DFT results

NaCl-type KH(100)/hexagonal MoSe2(0001) interface / r2SCAN+rVV10 / work per unit area to separate the interface into two free surfaces 0.274 J m⁻² / minimum interfacial distance 3.48 Å / interfacial dipole shift -0.830 eV
hexagonal YGa2(10-11)/chalcopyrite MgGeAs2(110) interface / r2SCAN+rVV10 (remark: this method failed a lab check: work of separation) / work per unit area to separate the interface into two free surfaces 1.47 J m⁻²
orthorhombic ZrGe2(010)/cubic CdSe(100) interface / r2SCAN+rVV10 (remark: this method failed a lab check: work of separation) / work per unit area to separate the interface into two free surfaces 1.60 J m⁻²
3C-Ag(111)/hexagonal Na3As(0001) interface / r2SCAN+rVV10 (remark: this method failed a lab check: work of separation) / work per unit area to separate the interface into two free surfaces 0.677 J m⁻²
bixbyite Lu2O3(100)/tetragonal AgYTe2(001) interface / r2SCAN+rVV10 / work per unit area to separate the interface into two free surfaces 1.67 J m⁻² / minimum interfacial distance 2.10 Å / interfacial dipole shift -0.697 eV
Pm-3m RuAl(100) on Fm-3m NiO(100) / r2SCAN+rVV10 (remark: this method failed a lab check: work of separation) / work per unit area to separate the interface into two free surfaces 3.63 J m⁻²
P-3m1 BaMg2As2(10-11) on Immm RbO(011), fit 2 / r2SCAN+rVV10 / work per unit area to separate the interface into two free surfaces 0.308 J m⁻² / minimum interfacial distance 2.00 Å / interfacial dipole shift 1.71 eV
Pm-3m AuZn(110) on R3m BaTiO3(11-20) / r2SCAN+rVV10 (remark: this method failed a lab check: work of separation) / work per unit area to separate the interface into two free surfaces 1.17 J m⁻²
cubic Ge(111)/orthorhombic YCuS2(001) interface / r2SCAN+rVV10 / work per unit area to separate the interface into two free surfaces 0.789 J m⁻² / minimum interfacial distance 2.32 Å / interfacial dipole shift 0.00967 eV
cubic Fe(110)/tetragonal Co2B(110) interface, fit 4 / r2SCAN+rVV10 / work per unit area to separate the interface into two free surfaces 5.17 J m⁻² / minimum interfacial distance 2.32 Å / contact potential across the interface 0.137 eV
oP10-CrB4(100)/orthorhombic Zn2SnO4(001) [spinel (100)] interface / r2SCAN+rVV10 (remark: this method failed a lab check: work of separation) / work per unit area to separate the interface into two free surfaces 3.23 J m⁻²
P21212 Pd7Se4(010) on P21/m HfS3(001) / r2SCAN+rVV10 (remark: this method failed a lab check: work of separation) / work per unit area to separate the interface into two free surfaces 1.04 J m⁻²
fcc Cu(100)/cubic CaS(100) interface / r2SCAN+rVV10 (remark: this method failed a lab check: work of separation) / work per unit area to separate the interface into two free surfaces 0.973 J m⁻²
Pnma Ca2SiO4(100) on P4mm BaTiO3(110) / r2SCAN+rVV10 / work per unit area to separate the interface into two free surfaces 1.31 J m⁻² / minimum interfacial distance 1.96 Å / interfacial dipole shift -1.17 eV
Pm-3n W(100) on Fm-3m ScN(100) / r2SCAN+rVV10 (remark: this method failed a lab check: work of separation) / work per unit area to separate the interface into two free surfaces 2.36 J m⁻²
Co(0001)/AlF3(01−12) interface / r2SCAN+rVV10 (remark: this method failed a lab check: a work of adhesion's change between two substrates) / reversible work per unit area to separate the interface into two free surfaces 0.450 J m⁻² / work of adhesion W_ad (at most 2γ_metal) 0.448 J m⁻² / wetting angle 145 deg
tetragonal ZrAl3(101)/rhombohedral InGaZnO4(11-20) interface / r2SCAN+rVV10 (remark: this method failed a lab check: work of separation) / work per unit area to separate the interface into two free surfaces 2.34 J m⁻²
Fm-3m Ir(111) on P63/mmc Ti2AlC(0001) / r2SCAN+rVV10 / work per unit area to separate the interface into two free surfaces 6.31 J m⁻² / minimum interfacial distance 2.48 Å / contact potential across the interface 0.826 eV
4H SiC(10-10) on Fm-3m MgO(100) / r2SCAN+rVV10 / work per unit area to separate the interface into two free surfaces 1.19 J m⁻² / minimum interfacial distance 1.68 Å / interfacial dipole shift 1.78 eV
RuAl(110)/β-gallia-type Al2O3(100) interface / r2SCAN+rVV10 (remark: this method failed a lab check: a work of adhesion's change between two substrates) / reversible work per unit area to separate the interface into two free surfaces 0.640 J m⁻² / work of adhesion W_ad (at most 2γ_metal) 0.636 J m⁻² / wetting angle 140 deg
hexagonal Hf(10-11)/orthorhombic Sr3As4(110) interface / r2SCAN+rVV10 (remark: this method failed a lab check: work of separation) / work per unit area to separate the interface into two free surfaces 2.81 J m⁻²
orthorhombic MoO3(100)/orthorhombic BaB2Se6(001) interface / r2SCAN+rVV10 / work per unit area to separate the interface into two free surfaces 0.185 J m⁻² / minimum interfacial distance 2.85 Å / interfacial dipole shift 0.847 eV
hexagonal Ta4AlC3(0001)/hexagonal WS2(0001) interface / r2SCAN+rVV10 (remark: this method failed a lab check: work of separation) / work per unit area to separate the interface into two free surfaces 2.13 J m⁻²
NaCl-type TbN(100)/cubic Ge(100) interface / r2SCAN+rVV10 / work per unit area to separate the interface into two free surfaces 1.11 J m⁻² / minimum interfacial distance 1.97 Å / interfacial dipole shift -1.48 eV
orthorhombic K2Se3(010)/tetragonal BaMoO4(112) interface / r2SCAN+rVV10 / work per unit area to separate the interface into two free surfaces 0.486 J m⁻² / minimum interfacial distance 2.67 Å / interfacial dipole shift -1.14 eV
I41/amd Sn(100) on Pm-3m Po(110), fit 3 / r2SCAN+rVV10 / work per unit area to separate the interface into two free surfaces 0.757 J m⁻² / minimum interfacial distance 3.10 Å / contact potential across the interface -0.505 eV
hexagonal TaS2(0001)/hexagonal Hf(0001) interface, fit 2 / r2SCAN+rVV10 / work per unit area to separate the interface into two free surfaces 4.80 J m⁻² / minimum interfacial distance 2.58 Å / contact potential across the interface 1.40 eV
face-centered cubic Au(100)/tetragonal Ba2PbO4(001) interface / r2SCAN+rVV10 (remark: this method failed a lab check: work of separation) / work per unit area to separate the interface into two free surfaces 0.833 J m⁻²
tetragonal Nb4O5(100)/tetragonal BaTiO3(110) interface / r2SCAN+rVV10 (remark: this method failed a lab check: work of separation) / work per unit area to separate the interface into two free surfaces 2.42 J m⁻²
Ag(111)/MoN(10−11) interface / r2SCAN+rVV10 / reversible work per unit area to separate the interface into two free surfaces 2.15 J m⁻² / work of adhesion W_ad (at most 2γ_metal) 2.15 J m⁻² / wetting angle 42.9 deg / vertical distance across the interface 2.16 Å
B1 HoAs(100)/hexagonal Ru(10-10) interface / r2SCAN+rVV10 / work per unit area to separate the interface into two free surfaces 3.21 J m⁻² / minimum interfacial distance 2.38 Å / contact potential across the interface -0.863 eV
R-3m RbTbSe2(0001) on Fm-3m ZrO2(111) / r2SCAN+rVV10 / work per unit area to separate the interface into two free surfaces 0.221 J m⁻² / minimum interfacial distance 3.00 Å / interfacial dipole shift -1.52 eV